Crystal & Symmetry & Method & Remark & Bulk modulus B_0 [GPa] & lab value \\
\hline
Cd2Hg2ZnS5 & R3m & DFT (PBEsol) & - & 63 & - \\
Mg2HgZn2Te5 & R3m & DFT (PBEsol) & - & 42 & - \\
trigonal BaSr2As2 & P-3m1 & DFT (PBEsol) & - & 31 & - \\
tetragonal Ni2CuZn4 & I4/mmm & SevenNet-l3i5 (machine-learned potential) & - & 117 & - \\
rhombohedral LiLu2NbO6 & R3 & DFT (PBEsol) & - & 72 & - \\
Pd & - & DFT (r2SCAN) & - & 186 & bulk modulus 180.8 GPa (300 K) \\
rhombohedral Ca2CoPt3 & R-3m & hybrid DFT (HSE06) & not the ground state & 119 & - \\
tetragonal Mo8Si3Ge & P422 & hybrid DFT (HSE06) & - & 266 & - \\